## CH3NCH2 adsorbed on Co/Si-terminated CoSi2(110)
r2SCAN+rVV10//rev-vdW-DF2 results
remark: the same calculation in rev-vdW-DF2 missed its lab check on binding energies
Gibbs adsorption energy within the harmonic approximation at 200 °C and 10 Pa: -0.75 eV
Gibbs adsorption energy within the harmonic approximation at 300 °C and 10 Pa: -0.49 eV
Gibbs adsorption energy within the harmonic approximation at 400 °C and 10 Pa: -0.22 eV

## Al(CH<sub>3</sub>CH(CH<sub>2</sub>)CH<sub>3</sub>)2(CH<sub>2</sub>CHCH<sub>2</sub>) on NiAl (100) with Al termination
r2SCAN+rVV10//rev-vdW-DF2 results
remark: the same calculation in rev-vdW-DF2 missed its lab check on binding energies
Gibbs adsorption energy within the harmonic approximation at 200 °C and 10 Pa: -1.81 eV
Gibbs adsorption energy within the harmonic approximation at 300 °C and 10 Pa: -1.49 eV
Gibbs adsorption energy within the harmonic approximation at 400 °C and 10 Pa: -1.17 eV